| Formula | System | Functional | Remark | Lattice thermal conductivity at 300 K (perpendicular to c) [W/(m K)] | Lattice thermal conductivity at 300 K (along c) [W/(m K)] |
|---|---|---|---|---|---|
| 4H-silicon carbide | Zn substituting for C (Zn(C)), 4H, C(h) site, q = -1, S = 1/2, n_def = 1×10²⁰ cm⁻³, no phonon-carrier scattering | r2SCAN + T-matrix and Boltzmann transport | this method missed its lab check on dopants that give free carriers; the defect's scattering is probably a little low; leaves out scattering by the defect's spin or reorientation; rough, as its electronic state depends on the k-points | 118 | 119 |